Calculated properties

1. MoP (space group P-6m2), Cu solute, element-rich limits at μi = μi(pure element) or where a vacancy formation energy reaches zero, other compounds neglected: RPBE on r²SCAN geometries (remark: the same calculation in r2SCAN missed its lab check) Q (V_P mechanism, equilibrium, Mo-rich, from the most stable site) 3.35 eV, equilibrium activation energy for diffusion by the P vacancy mechanism, relative to its most stable site (P-rich limit) 6.01 eV